DFT results

[LAK with a full core hole on r2SCAN geometries] a-In–Ga–Zn–O with cation ratio In:Ga:Zn = 5:1:6, O atom (neighbours Zn at 1.94 Å (which has 4 O), Zn at 1.94 Å (4 O), In at 2.14 Å (6 O); 3.61 Å from the defect) at an O vacancy (charge 0; the missing O was bonded to 1 In and 3 Zn; nearest metals In at 1.8 Å, Zn at 1.9 Å, Zn at 2.1 Å, Zn at 2.7 Å and Zn at 3.7 Å), 1 eV line broadening, absolute energy scale set by the measured peak of ZnO (remark: not checked against measurements; a learned potential made the glass): σ_peak (O K-edge absorption, 1st of 4 peaks) = 0.95 Mb, O K-edge XAS intensity at the top of peak 2 of 4 (as a cross section) = 0.65 Mb, maximum cross-section of the 3rd of 4 peaks in the O K-edge absorption spectrum = 0.40 Mb, peak absorption cross section σ_peak at the oxygen K edge (4th peak out of 4) = 0.45 Mb
[r2SCAN with a full core hole] low-density a-InGaZnO4 model with ρ = 4.75 g·cm⁻³, O atom (neighbours Ga at 1.83 Å (which has 4 O), Zn at 2.03 Å (4 O), In at 2.17 Å (5 O)), no defects, quench #7, broadening = 1 eV, energy calibrated to expt. ZnO peak (remark: not checked against measurements; a learned potential made the glass): O K-edge XAS cross section at the maximum of the sole peak = 1.10 Mb
[LAK with a full core hole on r2SCAN geometries] amorphous indium zinc oxide with an atomic In:Zn ratio of 5:1, O atom (neighbours In at 2.12 Å (which has 5 O), In at 2.18 Å (5 O), In at 2.18 Å (6 O), In at 2.24 Å (6 O)), no defects, quench #5, broadening = 1 eV, energy calibrated to expt. ZnO peak (remark: not checked against measurements; a learned potential made the glass): σ_peak (O K-edge absorption, 1st of 2 peaks) = 1.07 Mb, O K-edge XAS intensity at the top of peak 2 of 2 (as a cross section) = 0.75 Mb
[r2SCAN with a full core hole] amorphous indium zinc oxide with an atomic In:Zn ratio of 1:2, O atom (neighbours Zn at 1.89 Å (which has 3 O), Zn at 1.96 Å (4 O), Zn at 2.00 Å (4 O), Zn at 2.05 Å (4 O); 3.11 Å from the defect) at an O vacancy (charge 0; the missing O was bonded to 2 In and 2 Zn; nearest metals In at 1.5 Å, Zn at 1.9 Å, Zn at 2.4 Å, In at 2.5 Å and Zn at 2.9 Å), 1 eV line broadening, absolute energy scale set by the measured peak of ZnO (remark: not checked against measurements; a learned potential made the glass; includes a lasting rearrangement of the glass): σ_peak (O K-edge absorption, 1st of 4 peaks) = 0.88 Mb, O K-edge XAS intensity at the top of peak 2 of 4 (as a cross section) = 1.11 Mb, maximum cross-section of the 3rd of 4 peaks in the O K-edge absorption spectrum = 0.47 Mb, peak absorption cross section σ_peak at the oxygen K edge (4th peak out of 4) = 0.38 Mb
[r2SCAN with half a core hole] a-In–Ga–Zn–O with cation ratio In:Ga:Zn = 1:3:2, O atom (neighbours Ga at 1.84 Å (which has 4 O), Zn at 1.93 Å (4 O), In at 2.15 Å (5 O)), no defects, quench #6, broadening = 1 eV, energy calibrated to expt. ZnO peak (remark: not checked against measurements; a learned potential made the glass): σ_peak (O K-edge absorption, 1st of 3 peaks) = 1.06 Mb, O K-edge XAS intensity at the top of peak 2 of 3 (as a cross section) = 0.79 Mb, maximum cross-section of the 3rd of 3 peaks in the O K-edge absorption spectrum = 0.44 Mb
[LAK with a full core hole on r2SCAN geometries] amorphous In-Zn oxide (In:Zn = 1:1), O atom (neighbours In at 2.05 Å (which has 5 O), In at 2.09 Å (5 O), In at 2.21 Å (6 O)), defect-free, quenched sample 7, 1 eV broadening, energy scale calibrated to ZnO's measured peak (remark: not checked against measurements; a learned potential made the glass): σ_peak (O K-edge absorption, 1st of 4 peaks) = 0.78 Mb, O K-edge XAS intensity at the top of peak 2 of 4 (as a cross section) = 0.66 Mb, maximum cross-section of the 3rd of 4 peaks in the O K-edge absorption spectrum = 0.59 Mb, peak absorption cross section σ_peak at the oxygen K edge (4th peak out of 4) = 0.42 Mb
[LAK with a full core hole on r2SCAN geometries] a-In–Ga–Zn–O with cation ratio In:Ga:Zn = 2:2:1, O atom (neighbours Zn at 1.90 Å (which has 3 O), In at 2.05 Å (5 O), Zn at 2.09 Å (4 O)), no defects, quench #7, broadening = 1 eV, energy calibrated to expt. ZnO peak (remark: not checked against measurements; a learned potential made the glass): σ_peak (O K-edge absorption, 1st of 4 peaks) = 0.90 Mb, O K-edge XAS intensity at the top of peak 2 of 4 (as a cross section) = 0.66 Mb, maximum cross-section of the 3rd of 4 peaks in the O K-edge absorption spectrum = 0.61 Mb, peak absorption cross section σ_peak at the oxygen K edge (4th peak out of 4) = 0.42 Mb
[r2SCAN with half a core hole] amorphous gallium zinc oxide with an atomic Ga:Zn ratio of 5:1, O atom (neighbours Ga at 1.83 Å (which has 5 O), Ga at 1.84 Å (4 O), Zn at 2.01 Å (5 O)), no defects, quench #8, broadening = 1 eV, energy calibrated to expt. ZnO peak (remark: not checked against measurements; a learned potential made the glass): σ_peak (O K-edge absorption, 1st of 3 peaks) = 0.89 Mb, O K-edge XAS intensity at the top of peak 2 of 3 (as a cross section) = 1.17 Mb, maximum cross-section of the 3rd of 3 peaks in the O K-edge absorption spectrum = 0.41 Mb
[LAK with a full core hole on r2SCAN geometries] a-In–Ga–Zn–O with cation ratio In:Ga:Zn = 1:1:4, O atom (of a hydroxyl; neighbours Zn at 1.97 Å (which has 5 O), Zn at 2.07 Å (5 O), Zn at 2.09 Å (5 O); H at 0.970 Å; 0.97 Å from the defect) at interstitial H (charge +1; as a hydroxyl; nearest metals Zn at 2.4 Å, Zn at 2.4 Å, Zn at 2.5 Å, Zn at 2.7 Å and In at 2.7 Å), 1 eV line broadening, absolute energy scale set by the measured peak of ZnO (remark: not checked against measurements; a learned potential made the glass): σ_peak (O K-edge absorption, 1st of 3 peaks) = 0.88 Mb, O K-edge XAS intensity at the top of peak 2 of 3 (as a cross section) = 1.23 Mb, maximum cross-section of the 3rd of 3 peaks in the O K-edge absorption spectrum = 0.69 Mb
[r2SCAN with a full core hole] amorphous Ga-Zn oxide (Ga:Zn = 2:1), O atom (of a hydroxyl; neighbours Zn at 1.91 Å (which has 4 O), Ga at 2.03 Å (5 O); H at 0.974 Å; 0.97 Å from the defect) at interstitial H (charge +1; as a hydroxyl; nearest metals Zn at 2.4 Å, Zn at 2.5 Å, Ga at 2.6 Å, Zn at 2.7 Å and Ga at 3.0 Å), 1 eV broadening, energy scale calibrated to ZnO's measured peak (remark: not checked against measurements; a learned potential made the glass; includes a lasting rearrangement of the glass): σ_peak (O K-edge absorption, 1st of 2 peaks) = 1.17 Mb, O K-edge XAS intensity at the top of peak 2 of 2 (as a cross section) = 0.44 Mb
[LAK with a full core hole on r2SCAN geometries] a-In–Ga–Zn–O with cation ratio In:Ga:Zn = 3:2:1, O atom (neighbours Ga at 1.88 Å (which has 4 O), Ga at 2.02 Å (5 O), In at 2.29 Å (5 O), In at 2.39 Å (6 O)), no defects, quench #4, broadening = 1 eV, energy calibrated to expt. ZnO peak (remark: not checked against measurements; a learned potential made the glass): σ_peak (O K-edge absorption, 1st of 4 peaks) = 1.15 Mb, O K-edge XAS intensity at the top of peak 2 of 4 (as a cross section) = 0.85 Mb, maximum cross-section of the 3rd of 4 peaks in the O K-edge absorption spectrum = 0.69 Mb, peak absorption cross section σ_peak at the oxygen K edge (4th peak out of 4) = 0.54 Mb
[r2SCAN with a full core hole] amorphous indium gallium oxide with an atomic In:Ga ratio of 1:5, O atom (neighbours Ga at 1.83 Å (which has 4 O), Ga at 1.84 Å (5 O), Ga at 2.02 Å (5 O)), no defects, quench #4, broadening = 1 eV, energy calibrated to expt. ZnO peak (remark: not checked against measurements; a learned potential made the glass): σ_peak (O K-edge absorption, 1st of 3 peaks) = 0.89 Mb, O K-edge XAS intensity at the top of peak 2 of 3 (as a cross section) = 0.97 Mb, maximum cross-section of the 3rd of 3 peaks in the O K-edge absorption spectrum = 0.40 Mb
[r2SCAN with a full core hole] amorphous indium gallium oxide with an atomic In:Ga ratio of 1:2, O atom (neighbours Ga at 1.84 Å (which has 4 O), Ga at 1.87 Å (5 O), Ga at 1.89 Å (6 O)), no defects, quench #6, broadening = 1 eV, energy calibrated to expt. ZnO peak (remark: not checked against measurements; a learned potential made the glass): σ_peak (O K-edge absorption, 1st of 2 peaks) = 1.47 Mb, O K-edge XAS intensity at the top of peak 2 of 2 (as a cross section) = 1.02 Mb
[r2SCAN with a full core hole] amorphous In-Zn oxide (In:Zn = 2:1), O atom (neighbours Zn at 2.13 Å (which has 4 O), In at 2.16 Å (6 O), In at 2.16 Å (5 O), In at 2.24 Å (6 O); 1.73 Å from the defect) at an O vacancy (charge +2; the missing O was bonded to 3 In and 1 Zn; nearest metals Zn at 2.0 Å, In at 2.4 Å, In at 2.5 Å, In at 2.6 Å and In at 3.3 Å), 1 eV broadening, energy scale calibrated to ZnO's measured peak (remark: not checked against measurements; a learned potential made the glass): σ_peak (O K-edge absorption, 1st of 3 peaks) = 1.12 Mb, O K-edge XAS intensity at the top of peak 2 of 3 (as a cross section) = 0.74 Mb, maximum cross-section of the 3rd of 3 peaks in the O K-edge absorption spectrum = 0.47 Mb
[r2SCAN with a full core hole] a-In–Ga–Zn–O with cation ratio In:Ga:Zn = 1:2:1, O atom (neighbours Ga at 1.81 Å (which has 4 O), Zn at 2.04 Å (5 O), In at 2.11 Å (6 O)), no defects, quench #7, broadening = 1 eV, energy calibrated to expt. ZnO peak (remark: not checked against measurements; a learned potential made the glass): σ_peak (O K-edge absorption, 1st of 4 peaks) = 1.03 Mb, O K-edge XAS intensity at the top of peak 2 of 4 (as a cross section) = 0.75 Mb, maximum cross-section of the 3rd of 4 peaks in the O K-edge absorption spectrum = 0.84 Mb, peak absorption cross section σ_peak at the oxygen K edge (4th peak out of 4) = 0.61 Mb
[r2SCAN with a full core hole] amorphous Ga-Zn oxide (Ga:Zn = 1:1), O atom (neighbours Zn at 1.95 Å (which has 4 O), Ga at 1.97 Å (4 O), Zn at 2.00 Å (4 O), Ga at 2.01 Å (4 O); 2.06 Å from the defect) at an O vacancy (charge +2; the missing O was bonded to 1 Ga and 2 Zn; nearest metals Ga at 1.8 Å, Zn at 2.1 Å, Zn at 2.2 Å, Ga at 3.2 Å and Zn at 3.5 Å), 1 eV broadening, energy scale calibrated to ZnO's measured peak (remark: not checked against measurements; a learned potential made the glass): σ_peak (O K-edge absorption, 1st of 2 peaks) = 1.58 Mb, O K-edge XAS intensity at the top of peak 2 of 2 (as a cross section) = 1.25 Mb
[LAK with a full core hole on r2SCAN geometries] amorphous In-Ga-Zn oxide (In:Ga:Zn = 2:3:1), O atom (of a hydroxyl; neighbours Ga at 1.87 Å (which has 4 O), Ga at 2.26 Å (5 O), In at 2.32 Å (6 O); H at 0.993 Å; 0.99 Å from the defect) at interstitial H (charge +1; as a hydroxyl; nearest metals Zn at 2.3 Å, Zn at 2.4 Å, Ga at 2.4 Å, Ga at 2.5 Å and In at 3.0 Å), 1 eV broadening, energy scale calibrated to ZnO's measured peak (remark: not checked against measurements; a learned potential made the glass): σ_peak (O K-edge absorption, 1st of 2 peaks) = 0.83 Mb, O K-edge XAS intensity at the top of peak 2 of 2 (as a cross section) = 1.26 Mb
[r2SCAN with a full core hole] amorphous In2O3, mean spectrum of 8 random O atoms, no defects, quench #5, broadening = 1 eV, energy calibrated to expt. ZnO peak (remark: not checked against measurements; a learned potential made the glass): σ_peak (O K-edge absorption, 1st of 2 peaks) = 1.05 Mb, O K-edge XAS intensity at the top of peak 2 of 2 (as a cross section) = 0.66 Mb
[LAK with a full core hole on r2SCAN geometries] amorphous In-Zn oxide (In:Zn = 1:5), O atom (neighbours Zn at 1.96 Å (which has 4 O), Zn at 1.97 Å (4 O), Zn at 2.09 Å (5 O), In at 2.10 Å (5 O)), defect-free, quenched sample 4, 1 eV broadening, energy scale calibrated to ZnO's measured peak (remark: not checked against measurements; a learned potential made the glass): σ_peak (O K-edge absorption, 1st of 4 peaks) = 0.99 Mb, O K-edge XAS intensity at the top of peak 2 of 4 (as a cross section) = 0.61 Mb, maximum cross-section of the 3rd of 4 peaks in the O K-edge absorption spectrum = 0.73 Mb, peak absorption cross section σ_peak at the oxygen K edge (4th peak out of 4) = 0.41 Mb